Calculated properties

*SiHCH3 decomposition to *CH3 + *SiH over the Ni/Si-terminated (010) facet of NiSi (lattice constants b < a < c); optB88-vdW//rev-vdW-DF2 (remark: not checked against measurements); reaction energy (each species adsorbed separately): -0.06 eV
amorphous SiO2 surface with 4.1 fluorine atoms per square nanometer, etch step (*O)3SiF + HCl(g) → (*O)2SiClF + *OH (HCl breaking the Si-O back bond), Si center, neighbors before reaction F (1.56 Å), O (1.61 Å), O (1.62 Å) and O (1.64 Å), scission of the 1.64 Å bond, 1.45 nm² cell; r²SCAN+rVV10 (remark: one patch of a glass that a learned potential made; one site of one small amorphous model; the surface is metastable, as it has a lower form; charges from the smooth valence density); Bader charge of the reacting O atom at the transition state: -1.56 e; Bader charge of the reacting Si atom at the transition state: 3.22 e; Bader charge of the reacting Cl atom at the transition state: -0.66 e; Bader charge of the reacting H atom at the transition state: 0.63 e
amorphous indium zinc oxide with an atomic In:Zn ratio of 1:2, O atom (bonded to 3 In and 1 Zn; to 4 In without the defect; 3.26 Å from the defect) at interstitial H (charge -1; as H on metal; nearest metals Zn at 1.6 Å, Zn at 1.9 Å, In at 2.2 Å, Zn at 3.0 Å and In at 3.4 Å); DFT (r2SCAN) (remark: such values missed their lab check; a learned potential made the glass; usually not the lowest form at this charge); quadrupole coupling C_Q of ¹⁷O: 2.21 MHz; field-gradient asymmetry η: 0.87
hydroxylated h-La2O3(0001) slab carrying 10.0 OH groups per nm², band of the bend of OH bonded to two La (mixed with the bend of OH bonded to three La; one mode per cell) at the reacting site after the step O-H* + MoO2Cl2 → O-MoO2Cl* + HCl, 1.2 nm² per periodic cell; r²SCAN+rVV10 (remark: such values missed their lab check in r2SCAN+rVV10; one of several forms of this termination; the product may have lower forms; less sure, as it couples to atoms that were held); harmonic wavenumber: 496 cm-1; harmonic wavenumber with D in place of H: 360 cm-1
copper on Si sites in the tetragonal WSi2(110) / N-terminated TiN(111) coincidence interface, 1 solute per 0.71 nm², 4:9 surface unit cell match, twist angle 0.2°, TiN strain 1.2% and 0.4%; DFT-PBEsol (remark: the same calculation in r2SCAN missed its lab check; an idealized interface, with no sites tried inside the TiN; the fracture surfaces are metastable); Rice-Wang change in the work of separation per solute atom (negative if embrittling) (solute on the WSi2 fracture surface): -0.14 eV
excess nitrogen atom in a-Ir45Ta55, without quantum tunnelling, averaged across cells; r²SCAN + harmonic transition-state theory (remark: not checked against measurements; for H in metallic glasses such barriers are mostly above the measured ones; a learned potential made the glass; may be off by several orders of magnitude); log10 of the diffusivity in m²/s (25 °C): -56.7; log10 of the diffusivity in m²/s (100 °C): -46.6; log10 of the diffusivity in m²/s (400 °C): -28.8
clean (-111)-oriented slab of monoclinic HfO2, ligand transfer O* + MoF6 → O-MoF5* + F*, which hands F to a top Hf atom (originally bonded to 6 O), 1.31 nm² slab cell; RPBE//r²SCAN+rVV10 (remark: not checked against measurements; a halogen has also taken the site of a surface O); reaction energy (from the separated reactants to the product, at the best site found): -2.15 eV
cubic aluminum arsenide, Si-Si pair (Si_Al–Si_Al), defect charge 0, Cs point symmetry; HSE06 at r²SCAN's lattice (remark: the defect has a further local mode, which wasn't calculated); mean distance from Si to 4 As neighbours (for the defect's Si with the shorter distance to its nearest As, 64-site cell, one k-point): 2.388 Å; mean distance from Si to 3 As neighbours (for the defect's Si with the longer distance to its nearest As, 64-site cell, one k-point): 2.399 Å
the reaction H2O* → OH* + H* on Rh(111) precovered with 1.9 acac per nm², 1.57 nm² cell, acac: acetylacetonate; harmonic transition-state theory on optB88-vdW//rev-vdW-DF2 (remark: the same calculation in rev-vdW-DF2 missed its lab check on clean surfaces' barriers); log10 of the forward rate constant in s⁻¹ (200 °C): 3.7; log10 of the forward rate constant in s⁻¹ (300 °C): 5.3; log10 of the forward rate constant in s⁻¹ (400 °C): 6.5; log10 of the backward rate constant in s⁻¹ (300 °C, per site at unit coverages): 7.1
shorted metal-ferroelectric-metal structure of Pca2_1 Hf0.5Zr0.5O2(001) with Ti-terminated TiN(111) as top and bottom electrodes, 8 cation planes thick, ordered alloy, rock-salt TiN strained to fit the film, abrupt single-domain model, polarization counted from cubic fluorite, with Pt in place of the metal of the electrode's first plane at its top interface; LDA on r²SCAN+rVV10 geometries (remark: not checked against measurements; an electrode reconstructed; such voltages were far off in lab checks, mostly with the wrong sign); built-in voltage (top electron barrier minus bottom, at zero displacement field): 1.78 V
2H-aluminum nitride, Mg-Ca pair (Mg_Al–Ca_Al), charge +1, spin 3/2, about Cs symmetry, nucleus: Al with 4 N at 1.86 to 1.91 Å, 3.91 Å from the atom with the most spin, mean of 2 alike; r²SCAN on HSE06 geometries (remark: a state with opposed spins is lower; the ground state is unsure); quadrupole coupling eQVzz/h of ²⁷Al: 5.89 MHz; net spin on the atom (in its Voronoi cell): -0.006 electrons
homogeneous gas reaction in which RhCl(CO)2 and GeH4 swap ligands to yield RhH(CO)2 and GeH3Cl; CCSD(T)//ωB97X-D3(BJ) (remark: not checked against measurements); reaction enthalpy at 298 K: 21.2 kJ/mol